DFT results

We ran DFT-LDA on the point defect Cu_Co in CoPtSi2 (cobalt platinum silicide) (Pmc21, no. 26) (substitution level 1/8) (remark: doubtful: it includes the strain energy of another functional's geometry) and found that its energy of substitution is 1.47 eV.
We ran DFT (PBEsol) on the point defect Zn_Li in LiH (lithium hydride) (R-3m, no. 166) (doped at 1 in 16, biaxially strained by -2.4% in the (111) plane) and found that its energy of substitution is 2.58 eV.
When the point defect As_Bi in a sheet of BiI2LaO2 (substitution level 1/4) is calculated with PET-MAD-S 1.6 (machine-learned potential), the energy of substitution is 1.06 eV.
We ran DFT (PBEsol) on the point defect Nb_Ti in ZrGa2-type Al2Ti (substitution level 1/12) and found that its energy of substitution is 0.20 eV.
We ran PBE+D3(BJ) on the point defect As_S in ordered HfS0.5Se1.5 (P3m1, no. 156) (substitution level 1/4) and found that its energy of substitution is 2.56 eV.
When Au substituting for Zn in Cd3ZnTe4 (P-43m) (1 in 4) is calculated with DFT (r2SCAN), the energy of substitution is 1.63 eV.
We ran SevenNet-l3i5 (machine-learned potential) on N substituting for O (site 6 of 6) in MgZnO2 (P3m1) (1 in 18) and found that its energy of substitution is 4.24 eV.
When the point defect I_Te in MnTe (manganese telluride) (Cmcm, no. 63) (substitution level 1/16) is calculated with PET-OMat-S (machine-learned potential) (remark: doubtful), the energy of substitution is 0.50 eV.
We ran PET-OMAD-S (machine-learned potential) on the point defect Sb_Si in beta-tin Si (I41/amd, no. 141) (substitution level 1/48) and found that its energy of substitution is 0.79 eV.
When Zr substituting for Ti in TiW2 (P-3m1) (1 in 9) is calculated with DFT (PBE) (remark: doubtful: it includes the strain energy of another functional's geometry), the energy of substitution is 0.71 eV.
We ran DFT (r2SCAN) on Tl substituting for Sn (next to 4 Ge) in SnGeSi (P3m1) (1 in 8) (remark: doubtful) and found that its energy of substitution is 0.84 eV.
We ran DFT (r2SCAN) on Al substituting for Si in Ti3C2Si (P63/mmc) (1 in 8) and found that its energy of substitution is 0.29 eV.